{"compound": "Ag6P2O6SeS", "space_group": "R3", "method": "DFT-LDA", "formation energy from the elements [eV/atom]": -0.38}
{"compound": "InPt2Mg", "space_group": "I4/mmm", "method": "r2SCAN meta-GGA", "formation energy from the elements [eV/atom]": -0.75}